compound, space group, system, functional, remark, result, experiment
rock-salt BaO, Fm-3m, "(210) surface, ending in half a plane of BaO over BaO, from the bulk band edges", HSE06, -, ionization potential (IP) 3.7 eV, BaO (Fm-3m): ionisation energy = 5 eV (photoemission threshold)
stannite Cu2CdSnSe4, I-42m, "Mg on Cu's site, in the growth that favours it most", r2SCAN with HSE06 band edges, further charges may be stable, "E_f(q = +1, E_F = E_VBM) -0.15 eV; E_f(q = 0, E_F = E_VBM) 0.45 eV", -
CaLa2Mg3, P4/mmm, dilute Mn solute, r2SCAN, it replaces Mg, enthalpy of solution at saturation 0.31 eV; change in volume on solute incorporation -8.5 Å³ per solute atom; solute magnetic moment 4.5 μB, -
CdZn2S3, Cc, "(101) slab, outermost layer S, subsurface CdZn2S, from the bulk band edges", HSE06, -, ionization potential (IP) 6.7 eV, -
CoSb2S2O4F12, P-1, "(001) slab, outermost layer F, subsurface F and O", r2SCAN+U+rVV10, -, μ_loc (topmost Co atoms) 2.65 μB, -
C15 ZrCo2, -, "(110) slab, outermost layer a half layer of Co, subsurface ZrCo", r2SCAN, -, direction-averaged surface stress (tensile positive) 1.7 N/m, -
Cd3BeTe4, P-43m, "(210) slab, outermost layer a half layer of Cd, subsurface Te, Cd (out of CdBe) and Te, from the bulk band edges", r2SCAN+rVV10, -, electron affinity χ 3.4 eV, -
Ba3MnNb2O9 (barium manganese niobate), P-3m1, "(0001) slab, outermost layer a half layer of Mn, subsurface Ba", r2SCAN+U, -, outward displacement of the outermost Mn atoms relative to the slab centre -0.43 angstrom, -
La2Cu0.25Pd0.75O4, I4/mmm, random alloy, r2SCAN, -, mean first-shell distance R for Cu–O pairs 1.98 angstrom; mean first-shell distance R for Pd–O pairs 2.06 angstrom, -
CuAl2AsSe2, I-4m2, "(116) slab, outermost layer CuAl2AsSe2, subsurface CuAl2AsSe2, from the bulk band edges", HSE06, -, ionization potential (IP) 5.6 eV, -
Ca5AgO6, C2/m, -, r2SCAN, -, E above hull 40 meV/atom; cohesive energy per atom 5.21 eV per atom; ρ_calc 4.11 g/cm^3, -
α-aluminum oxide, -, vacancy-germanium pair (Va_O–Ge_Al), r2SCAN, Ge_Al–v_O can rearrange into a lower defect, (+3/+1) CTL above the VBM 1.47 eV; (+1/0) CTL above the VBM 4.87 eV; (0/-1) CTL above the VBM 5.28 eV; (-1/-2) CTL above the VBM 5.84 eV, -
alpha-calcium borohydride, Fddd, "(011) slab, outermost layer H, subsurface B, 3 H and Ca, from the bulk band edges", r2SCAN, -, electron affinity χ 3.0 eV, -
Zn4P6ON12, I-43m, antisite nitrogen on the oxygen sublattice (N_O), HSE06, further charges may be stable, (0/-1) CTL above the VBM 0.75 eV; (0/-1) CTL below the CBM 3.88 eV, -
InAlS2, C2/m, -, r2SCAN+rVV10, -, computed energy gap 1.7 eV, -
ErCu4Al8, I4/mmm, "(110) surface, ending in half a plane of Al over ErCu2", r2SCAN, -, WF 4.0 eV, -
CaCoTe2O8, Cmmm, "(010) slab, outermost layer 2 O, subsurface CaCoTe2O4", r2SCAN+U, -, direction-averaged surface stress (tensile positive) 1.3 N/m, -
Cu2SiSe3, Cc, P on Si's site, r2SCAN with HSE06 band edges, -, (+1/0) CTL above the VBM 0.44 eV; (+1/0) CTL below the CBM 0.96 eV; (0/-1) CTL above the VBM 0.84 eV; (0/-1) CTL below the CBM 0.56 eV, -
MgHgS2, P-4m2, "(001) slab, outermost layer a half layer of Hg, subsurface S, from the bulk band edges", r2SCAN, -, ionization potential (IP) 6.2 eV, -
Y3ScSb2, Ibam, "neutral vacant antimony site (Va_Sb), Sb-rich", r2SCAN+rVV10, -, E_form 4.7 eV, -
K2AgTaS4, Fddd, "(011) surface, ending in K over S", r2SCAN+rVV10, -, E_surf 0.2 J/m², -
GaAlN2, P3m1, interstitial nitrogen (N_i), HSE06, -, (+2/+1) CTL above the VBM 0.21 eV; (+2/+1) CTL below the CBM 4.00 eV; (+1/0) CTL above the VBM 2.04 eV; (+1/0) CTL below the CBM 2.18 eV; (0/-1) CTL above the VBM 2.48 eV; (0/-1) CTL below the CBM 1.73 eV, -
Ba2Sb3, P2_1/c, "Ba and Sb on each other's sites, charge: 0", r2SCAN+rVV10, "ends as another defect, in which an exchanged atom lies far from the site that it was given", energy required to interchange two atoms on nearby lattice sites 2.11 eV, -
Ba3Hf2O7, I4/mmm, "potassium atom occupying a barium lattice site (K_Ba), atomic position 4e: 0, 0, 0.19", r2SCAN with HSE06 band edges, -, full width at half maximum of the emission band at room temperature for electron capture at charge 0 0.61 eV, -